DFT results

Task: estimate the r²SCAN+rVV10 result for Er3Pd2CuIn3 (P-62m).
Answer: ΔH_f -0.8 eV per atom

Task: estimate the r²SCAN+U result for Ga2VO4 (P4122).
Answer: ΔH_f -2.2 eV per atom